First-principles data

Cu₂HgIn₂S₅ (C222₁), (100) facet | HSE06, as a correction to r2SCAN+rVV10 | IP (HSE06, most stable facet) 5.21 eV | depth of the HSE06 conduction band minimum below the vacuum level 4.08 eV
S₂TeZn₃ (Cc), (010) facet | HSE06, as a correction to r2SCAN+rVV10 | IP (HSE06, most stable facet) 6.13 eV | depth of the HSE06 conduction band minimum below the vacuum level 3.48 eV
CdMgP₄Sn₂ (I-4), (110) facet | HSE06, as a correction to r2SCAN+rVV10 (remark: about 0.5 eV less on a face of like energy) | IP (HSE06, most stable facet) 5.73 eV | depth of the HSE06 conduction band minimum below the vacuum level 3.81 eV
C₂O₆Ti (P2₁/c), (001) facet | HSE06, as a correction to r2SCAN+rVV10 (remark: about 0.6 eV less on a face of like energy) | IP (HSE06, most stable facet) 10.22 eV | depth of the HSE06 conduction band minimum below the vacuum level 6.67 eV
tetragonal Ru₂Si₃, (001) facet | HSE06, as a correction to r2SCAN+rVV10 (remark: a learned potential puts a cut that couldn't be used 0.54 J/m² lower; the crystal distorts in a learned potential) | IP (HSE06, most stable facet) 4.77 eV | depth of the HSE06 conduction band minimum below the vacuum level 3.91 eV
BaTe₂ (I4/mcm), (112) facet | HSE06, as a correction to r2SCAN+rVV10 | IP (HSE06, most stable facet) 4.15 eV | depth of the HSE06 conduction band minimum below the vacuum level 3.03 eV
MgO₄Te (P2₁/c), (011) facet | HSE06, as a correction to r2SCAN+rVV10 | IP (HSE06, most stable facet) 9.18 eV | depth of the HSE06 conduction band minimum below the vacuum level 5.57 eV
Sm3TmO6 (Ia-3), (111) surface | HSE06, as a correction to r2SCAN (remark: 4f levels left out) | IP (HSE06, most stable facet) 6.70 eV | depth of the HSE06 conduction band minimum below the vacuum level 1.63 eV